| Crystal | Space group | Case | Theory | ΔE vs. the undeformed cell [meV/atom] | Half-trace of the in-plane stress tensor (compression negative) [GPa] |
|---|---|---|---|---|---|
| Na₂HgSe₂ | I4/mmm | (001) biaxial strain, ε = -0.8% | r2SCAN meta-GGA | 0.624 | -0.434 |
| MnCo2Al | Fm-3m | +1.6% biaxial strain in the (001) plane | MACE-MPA-0 (machine-learned potential) | 4.744 | 4.043 |